Simulation summary

| Compound | Space group | Case | Functional | Remark | Result |
|---|---|---|---|---|---|
| GaAl4Sb5 | Imm2 | electrons | r2SCAN+SOC | - | peak thermoelectric power factor per relaxation time at 300 K for a thermopower magnitude of 100 μV/K or more 15 ×10¹⁰ W/(m K² s) |
| CdBeS2 | #122 | hole carriers | r2SCAN+SOC | - | (PF/τ)_max (300 K) 16 ×10¹⁰ W/(m K² s); (PF/τ)_max (600 K) 45 ×10¹⁰ W/(m K² s); (PF/τ)_max (900 K) 64 ×10¹⁰ W/(m K² s) |
| Ge5Te4Se | #12 | conduction-band electrons | r2SCAN+SOC | The undoped crystal's own electrons and holes change the coefficient by 10 μV/K or more up to 10¹⁸ per cm³ at 300 K, up to 10¹⁹ at 600 K and up to 10²⁰ at 900 K, and the second set's often at heavier doping and lower temperature too. Those values, of which some even have their sign reversed, hang on the gap, and on giving electrons and holes the same relaxation time. r2SCAN usually makes a gap too narrow. HSE06 gives these bands a gap of 0.28 eV | peak thermoelectric power factor per relaxation time at 300 K for a thermopower magnitude of 100 μV/K or more 31 ×10¹⁰ W/(m K² s) |
| Sc(NH3)Cl3 | #2 | hole carriers | r2SCAN+SOC | - | (PF/τ)_max (300 K) 7.8 ×10¹⁰ W/(m K² s); (PF/τ)_max (600 K) 14 ×10¹⁰ W/(m K² s); (PF/τ)_max (900 K) 17 ×10¹⁰ W/(m K² s) |
| CaHfSiO5 | #15 | conduction-band electrons | r2SCAN+SOC | - | peak thermoelectric power factor per relaxation time at 300 K for a thermopower magnitude of 100 μV/K or more 4.4 ×10¹⁰ W/(m K² s) |
| K2AlF5 | P4/mmm | holes | HSE06+SOC | The holes are so heavy that they may hop rather than move in bands, which the calculation assumes | (PF/τ)_max (300 K) 9.9 ×10¹⁰ W/(m K² s); (PF/τ)_max (600 K) 10 ×10¹⁰ W/(m K² s); (PF/τ)_max (900 K) 9.0 ×10¹⁰ W/(m K² s) |
| SrBiCuOSe2 | P21/m | electrons | HSE06+SOC | - | (PF/τ)_max (300 K) 11 ×10¹⁰ W/(m K² s); (PF/τ)_max (600 K) 18 ×10¹⁰ W/(m K² s); (PF/τ)_max (900 K) 21 ×10¹⁰ W/(m K² s) |
| AgZnF3 | #167 | hole carriers | HSE06+SOC | The holes are so heavy that they may hop rather than move in bands, which the calculation assumes | (PF/τ)_max (300 K) 18 ×10¹⁰ W/(m K² s); (PF/τ)_max (600 K) 16 ×10¹⁰ W/(m K² s); (PF/τ)_max (900 K) 14 ×10¹⁰ W/(m K² s) |
| SrSe2 | #140 | conduction-band electrons | HSE06+SOC | - | (PF/τ)_max (300 K) 28 ×10¹⁰ W/(m K² s); (PF/τ)_max (600 K) 87 ×10¹⁰ W/(m K² s); (PF/τ)_max (900 K) 140 ×10¹⁰ W/(m K² s) |
| barium triflate | #15 | hole carriers | r2SCAN+SOC | The holes are so heavy that they may hop rather than move in bands, which the calculation assumes | (PF/τ)_max (300 K) 8.8 ×10¹⁰ W/(m K² s); (PF/τ)_max (600 K) 11 ×10¹⁰ W/(m K² s); (PF/τ)_max (900 K) 10 ×10¹⁰ W/(m K² s) |
| Mg2Ti3O8 | #186 | conduction-band electrons | r2SCAN+SOC | - | (PF/τ)_max (300 K) 23 ×10¹⁰ W/(m K² s); (PF/τ)_max (600 K) 39 ×10¹⁰ W/(m K² s); (PF/τ)_max (900 K) 44 ×10¹⁰ W/(m K² s) |
| Cs3ZnCl5 | #140 | conduction-band electrons | HSE06+SOC | - | (PF/τ)_max (300 K) 2.7 ×10¹⁰ W/(m K² s); (PF/τ)_max (600 K) 7.2 ×10¹⁰ W/(m K² s); (PF/τ)_max (900 K) 13 ×10¹⁰ W/(m K² s) |
| BaSiN2 | #64 | hole carriers | HSE06+SOC | - | (PF/τ)_max (300 K) 13 ×10¹⁰ W/(m K² s); (PF/τ)_max (600 K) 30 ×10¹⁰ W/(m K² s); (PF/τ)_max (900 K) 44 ×10¹⁰ W/(m K² s) |
| Sr2SiSe2S2 | #11 | hole carriers | HSE06+SOC | - | (PF/τ)_max (300 K) 4.2 ×10¹⁰ W/(m K² s); (PF/τ)_max (600 K) 11 ×10¹⁰ W/(m K² s); (PF/τ)_max (900 K) 15 ×10¹⁰ W/(m K² s) |
| Tl3ScF6 | #225 | conduction-band electrons | r2SCAN+SOC | - | (PF/τ)_max (300 K) 18 ×10¹⁰ W/(m K² s); (PF/τ)_max (600 K) 32 ×10¹⁰ W/(m K² s); (PF/τ)_max (900 K) 36 ×10¹⁰ W/(m K² s) |
| BaAg2SnSe2S2 | #5 | conduction-band electrons | HSE06+SOC | - | peak thermoelectric power factor per relaxation time at 600 K for a thermopower magnitude of 100 μV/K or more 6.1 ×10¹⁰ W/(m K² s); peak thermoelectric power factor per relaxation time at 900 K for a thermopower magnitude of 100 μV/K or more 11 ×10¹⁰ W/(m K² s) |
| Mg2TeSe | #8 | hole carriers | r2SCAN+SOC | - | (PF/τ)_max (300 K) 15 ×10¹⁰ W/(m K² s); (PF/τ)_max (600 K) 22 ×10¹⁰ W/(m K² s); (PF/τ)_max (900 K) 28 ×10¹⁰ W/(m K² s) |
| Cs2SnSe3 | #12 | hole carriers | r2SCAN+SOC | - | (PF/τ)_max (300 K) 12 ×10¹⁰ W/(m K² s); (PF/τ)_max (600 K) 14 ×10¹⁰ W/(m K² s); (PF/τ)_max (900 K) 14 ×10¹⁰ W/(m K² s) |
| YInS3 | #11 | hole carriers | r2SCAN+SOC | - | (PF/τ)_max (300 K) 8.2 ×10¹⁰ W/(m K² s); (PF/τ)_max (600 K) 15 ×10¹⁰ W/(m K² s); (PF/τ)_max (900 K) 22 ×10¹⁰ W/(m K² s) |
| ZnCl2 | P42/nmc | electrons | r2SCAN+SOC | - | (PF/τ)_max (300 K) 2.6 ×10¹⁰ W/(m K² s); (PF/τ)_max (600 K) 7.0 ×10¹⁰ W/(m K² s); (PF/τ)_max (900 K) 13 ×10¹⁰ W/(m K² s) |
| Zr2Pt2InSb | #122 | conduction-band electrons | HSE06+SOC | - | (PF/τ)_max (300 K) 13 ×10¹⁰ W/(m K² s); (PF/τ)_max (600 K) 30 ×10¹⁰ W/(m K² s); (PF/τ)_max (900 K) 49 ×10¹⁰ W/(m K² s) |
| MoSBr | #216 | hole carriers | HSE06+SOC | The holes are so heavy that they may hop rather than move in bands, which the calculation assumes | (PF/τ)_max (300 K) 5.1 ×10¹⁰ W/(m K² s); (PF/τ)_max (600 K) 5.4 ×10¹⁰ W/(m K² s); (PF/τ)_max (900 K) 5.8 ×10¹⁰ W/(m K² s) |
| La2O2(O2) | #12 | hole carriers | r2SCAN+SOC | - | (PF/τ)_max (300 K) 17 ×10¹⁰ W/(m K² s); (PF/τ)_max (600 K) 37 ×10¹⁰ W/(m K² s); (PF/τ)_max (900 K) 43 ×10¹⁰ W/(m K² s) |
| Ba3SrO4 | Pm-3m | electrons | r2SCAN+SOC | - | (PF/τ)_max (300 K) 11 ×10¹⁰ W/(m K² s); (PF/τ)_max (600 K) 30 ×10¹⁰ W/(m K² s); (PF/τ)_max (900 K) 54 ×10¹⁰ W/(m K² s) |